* Al₄C₂SSe [I-4, tetragonal]: r2SCAN ρ_calc 3.19 g/cm3, signed distance to the hull of all other phases (positive above) 8 meV/atom, cohesive energy of the solid 5.02 eV/atom
* Li₇NbO₆ [R3, rhombohedral]: r2SCAN+rVV10 ρ_calc 3.09 g/cm3, signed distance to the hull of all other phases (positive above) 42 meV/atom, cohesive energy of the solid 4.85 eV/atom
* O₄VZr [P2/c, monoclinic]: r2SCAN+U+rVV10 ρ_calc 5.52 g/cm3, signed distance to the hull of all other phases (positive above) 0 meV/atom
* cubic yttrium oxide [Ia-3, cubic], non-spin-polarized: r2SCAN ρ_calc 5.02 g/cm3, cohesive energy of the solid 7.22 eV/atom [measured: Y2O3 (Ia-3): density 5.01 g/cm³ (theoretical density), cohesive energy 7.257 eV per atom (heats of formation)]